DFT results

With r²SCAN+rVV10, we obtain for the reaction CCTBA → CO* + C11H10Co2O5* (dissociative adsorption) on Cu(111) clean surface (0.88 nm² cell) a Bader charge of the reacting Co atom at the transition state of 0.58 e and a Bader charge of the reacting C atom at the transition state of 0.67 e.